{"compound": "ordered Cd0.5Hg0.5S0.5Te0.5", "space_group": "R3m, rhombohedral", "method": "PET-OMAD-S (machine-learned potential)", "remark": "without LO-TO splitting", "highest zone-center phonon frequency [cm⁻¹]": 256}
{"compound": "LuO3Y", "space_group": "P3m1, trigonal", "system": "-3% isotropic strain within the (0001) plane", "method": "DFT-PBE", "remark": "without LO-TO splitting", "highest zone-center phonon frequency [cm⁻¹]": 539}